Computed values

When LaSAt (space group R-3m) is calculated with r²SCAN+rVV10, the volume is 36.3 Å³/atom.